Ti2In5 [P4/mbm] was studied in DFT (LDA) (remark: doubtful: it includes the strain energy of another functional's geometry), where its formation energy equals -0.22 eV atom⁻¹. Zirconium on the titanium site in TiNi2Cu [Pmmn] (site fraction 1/8) was studied in hybrid DFT (HSE06), where its DOS near EF (about ±0.4 eV) equals 0.375 states/eV per atom. Within SevenNet-l3i5 (machine-learned potential), neutral antisite chromium on the niobium sublattice in CrNbCN [R3m] (28-site supercell, all Δμ = 0 relative to the elemental phases) is found to have a formation energy of 0.70 eV. Phosphorus on the oxygen site (site 3 of 4) in SnGe3O8 [Pmmm] (site fraction 1/32) was studied in DFT-PBEsol, where its theoretical HOMO-LUMO gap equals 0.000 eV. Within optB88-vdW, TaNi2Al2Ge [I4/mmm] is found to have a DOS near EF (about ±0.4 eV) of 0.322 states/eV per atom. Cadmium on the aluminum site (next to 9 Al, 2 Mo and 3 Ru) in MoRuAl4 [Cmmm] (site fraction 1/24) was studied in DFT (r2SCAN), where its DOS near EF (about ±0.4 eV) equals 0.765 states/eV per atom. Sc2Zr2O7 [C2/m] was studied in MACE-MPA-0 (machine-learned potential), where its atomic volume equals 15.2 A^3/atom. As measured, Co (Fm-3m) has a saturation moment per atom of 1.7 μB (fcc, bulk phase value). Within PBEsol+SOC, cobalt metal (Co) [Fm-3m] is found to have a magnetic moment per atom of 1.58 μB per atom. Within SevenNet-l3i5 (machine-learned potential), a (110)-oriented Rh4NiIn5 surface [P4/mmm] (t_film = 8.8 Å) is found to have a surface energy of 0.87 J/m2. Ga2Al2P3As [Cmm2] was studied in GFN1-xTB (tight binding), where its shear modulus (VRH average) equals 34.36 GPa, its E_Hill equals 86.72 GPa, its Poisson's ratio νH in the Hill approximation equals 0.262, its calculated Vickers hardness (empirical relation) equals 5.189 GPa, its polycrystalline longitudinal elastic wave velocity vl equals 5.591 km/s and its polycrystalline transverse sound velocity equals 3.176 km/s. Within DFT (LDA), magnesium on the indium site in In2Ga2AlAs5 [I-4m2] (site fraction 1/6) (remark: doubtful: it includes the strain energy of another functional's geometry) is found to have a substitutional energy of 0.11 eV. Lanthanum on the molybdenum site in D019 MoIr3 (site fraction 1/6) was studied in DFT (r2SCAN), where its a equals 5.559 Å, its cell length c equals 4.455 Å, its average of the 12 shortest interatomic distances from the doping site equals 2.859 Å and its per-atom volume change ΔV/V0 equals 3.611 %. scheelite gadolinium orthovanadate was studied in DFT-PBEsol, where its largest single-site spin moment (m_max) equals 6.886 Bohr magnetons. Within DFT (r2SCAN), a (010)-oriented Ba2GeO2Te2 surface [P2_1/m] (t_film = 15.9 Å) is found to have a surface energy of 0.32 J/m2. A nanosheet of TaMoSe4 [Cm] (layer number N = 1) was studied in rev-vdW-DF2 (remark: doubtful: it includes the strain energy of another functional's geometry), where its formation energy equals -0.66 eV atom⁻¹. Within PBEsol+DMFT, a (10-10)-oriented Y2Co3Ge surface [P6_3/mmc] (t_film = 4.5 Å) is found to have a largest lasting magnetic moment of any d shell in the paramagnetic regime of 0.968 Bohr magnetons, a max. instantaneous d moment of 1.578 Bohr magnetons and a quasi-particle mass in units of the bare band mass of 2.182.